Task: estimate the SG4 result for the point defect Mg(Cu)[0] in SrMgCu2 [P63/mmc, hexagonal] (32-atom cell, from the pure elements) (remark: doubtful: it includes the strain energy of another functional's geometry).
Answer: defect formation enthalpy ΔHf 0.33 eV